First-principles data

Crystal & Space group & System & Functional & Result \\
\hline
AgCu2SbS4 & I-42m & - & r2SCAN & calculated band-gap energy 0.0 eV \\
trigonal Ti9O2N4 & P-3c1 & (11-20) surface & r2SCAN & surface energy γ 2.6 J m-2 \\